Computed values

We ran ωB97X-D3(BJ) on gaseous ZnEt(OH) (name: ethyl(hydroxo)zinc) and found that its Zn-C distance (center to ligand) is 1.932 Å, its Zn-O distance is 1.784 Å and its C-Zn-O angle is 176 degrees.

When an O atom (bonded to 3 Ga; 3.86 Å from the defect) at an O vacancy (charge 0; the missing O was bonded to 4 Ga; nearest metals Ga at 1.4 Å, Ga at 2.0 Å, Ga at 2.1 Å, Ga at 2.2 Å and Ga at 3.4 Å) in amorphous Ga2O3 is calculated with HSE06 on r2SCAN geometries (remark: such values missed their lab check; a learned potential made the glass), the quadrupole coupling C_Q of ¹⁷O is 5.55 MHz.

When tetragonal Ta2Si in I4/mcm is calculated with optB88-vdW//rev-vdW-DF2, the formation energy is -0.46 eV per atom. In experiments on it, the formation enthalpy is -30.7 kcal/mol (298 K).

We ran r2SCAN+rVV10 on tetrakis(dimethylamido)hafnium adsorbed on a full inhibitor layer of 1,3-dimethylimidazol-2-ylidene (bound by IMe → C5H7N2* + ½ H2; 3.4 per nm²) on pristine W(110) (slab cell with a surface area of 1.48 nm²) (remark: not checked against measurements) and found that its molecular adsorption energy (negative if bound) is -0.75 eV.

When the gas-phase dissociation Ru(C6H6)(cod)⁻ → Ru(cod)⁻ + C6H6 (cod: 1,5-cyclooctadiene) is calculated with ωB97M-V//ωB97X-D3(BJ) (remark: not checked against measurements; the ion is at best metastable), the dissociation energy at 0 K is 2.00 eV.

When a single Al adatom on clean Si(100)-p(2×2) with buckled dimers is calculated with transition-state theory on rev-vdW-DF2 with r2SCAN+rVV10's prefactor (remark: the same calculation in r2SCAN+rVV10 missed its lab check on barriers), the rate per path of hopping in the easiest direction (25 °C) is 3.4e+06 s⁻¹, the rate per path of hopping in the easiest direction (100 °C) is 5.4e+07 s⁻¹, the rate per path of hopping in the easiest direction (250 °C) is 1.3e+09 s⁻¹ and the rate per path of hopping in the easiest direction (400 °C) is 7.3e+09 s⁻¹.

We ran r2SCAN-D4/SMD//B3LYP-D4 with no outer waters on the aqueous conversion of [In(C3H6NO2)(H2O)4]²⁺ (octahedral, singlet, ligand bound by 1 amine N and 1 carboxyl O) to [In(C3H7NO2)(OH)(H2O)4]²⁺ (octahedral, singlet, ligand bound by 1 carboxyl O, protonated at amine N) (balanced by liquid water; ligand, in any protonation state: L-alaninate) (remark: not checked against measurements) and found that its standard Gibbs energy change at 25 °C is -4.3 kJ/mol.

When Pd on Ti's site in α-Ti in P63/mmc is calculated with RPBE (remark: the same calculation in PBEsol missed its lab check), the lowest principal value of the elastic dipole (positive if it expands the crystal) is -2.6 eV, the middle principal value of the elastic dipole (positive if it expands the crystal) is -2.6 eV and the highest principal value of the elastic dipole (positive if it expands the crystal) is -2.2 eV.

When the point defect Ti_Hf in baddeleyite-type HfO2 (defect charge q = 0, n_def = 1 × 10^20 cm^-3, orientation-averaged) is calculated with HSE06 (partly with r2SCAN force constants) + T-matrix and Boltzmann transport (remark: the same calculation in r2SCAN missed its lab check; the host's anharmonic force constants fit less well than usual), the lattice thermal conductivity at 300 K (with only the defect's mass change) is 12.3 W/(m K) and the lattice thermal conductivity at 300 K (with only the defect's force-constant change) is 11.6 W/(m K).

When the point defect Mg_Cd in cubic CdS in F-43m (chemical potentials referenced to the elemental phases) is calculated with r2SCAN with HSE06 band edges (remark: not checked against measurements), the formation energy with Fermi level in mid gap is -1.66 eV and the most stable charge with Fermi level in mid gap is 0.00 e.

When a Si atom (in ClH2Si; bonded to 2 H and Cl, and to 3 Cu of the surface) of the adsorbed product of the step SiH2Cl2 → SiH2Cl* + Cl* on bare Cu(111) surface (adsorbed at a surface density of 1.14 × 10¹⁴ per cm²) is calculated with PBEsol ΔSCF on r2SCAN+rVV10 geometries (remark: not checked against measurements; the product may have lower forms), the core-level Si 2p3/2 binding-energy shift (relative to Si bonded to 2 H and 2 Cl in gaseous SiH2Cl2, after adding the adsorbate-free surface's work function) is -3.53 eV.

We ran r2SCAN on the point defect Bi_Si in beta-Si3N4 (charge -1, atom: N with 2 Si at 1.62 Å, 1.8 Å from the defect) and found that its Bader charge of N (ground state) is -2.20 e and its change in the Bader charge of N (from the perfect crystal) is 0.11 e.